Calculated properties

- Al2Y (space group Fd-3m, no. 227), native yttrium interstitial (Y_i), with one Al atom displaced off-site: RPBE + dilute-defect thermodynamics (remark: not checked against measurements) E_f,eff (low T, stoichiometric composition) 4.72 eV
- PtAl2 (space group Fm-3m), Al vacancy: RPBE + dilute-defect thermodynamics (remark: not checked against measurements) E_f,eff (low T, stoichiometric composition) 1.78 eV
- CaSi2 (space group R-3m, no. 166), silicon vacancy (VSi), Si 6c site with nearest-neighbor Si at 2.43 Å: RPBE + dilute-defect thermodynamics (remark: not checked against measurements) E_f,eff (low T, stoichiometric composition) 2.39 eV
- Cu3Al (space group Pmmn, no. 59), native aluminum interstitial (Al_i), axes labelled so that a is shorter than b: PBEsol + dilute-defect thermodynamics (remark: not checked against measurements; a host atom left its site as it relaxed; may not be converged with the cell's size; may depend on the cell's size) E_f,eff (low T, stoichiometric composition) 3.62 eV
- Al2Ca (space group Fd-3m), interstitial Ca, having pushed one Al off its site: RPBE + dilute-defect thermodynamics (remark: not checked against measurements) E_f,eff (low T, stoichiometric composition) 3.98 eV
- Al3Ta (space group I4/mmm, no. 139), native tantalum interstitial (Ta_i), tetragonal D0_22-ordered, space group I4/mmm (No. 139): RPBE + dilute-defect thermodynamics (remark: not checked against measurements; a host atom left its site as it relaxed; may not be converged with the cell's size) E_f,eff (low T, stoichiometric composition) 5.04 eV
- Al3Ti (space group I4/mmm), interstitial Al, D022 structure: PBEsol + dilute-defect thermodynamics (remark: not checked against measurements; a host atom left its site as it relaxed) E_f,eff (low T, stoichiometric composition) 2.39 eV
- Ti5Si3 (space group P6_3/mcm, no. 193), silicon antisite on the titanium site (SiTi), Ti site, Wyckoff position 4d: r2SCAN + dilute-defect thermodynamics (remark: not checked against measurements) E_f,eff (low T, stoichiometric composition) 3.53 eV